Simulation summary

With PBE+D3(BJ), we obtain for AlAsS2Se2 in P-4 (-1% uniaxial strain along [110]) a calculated band gap of 1.20 eV.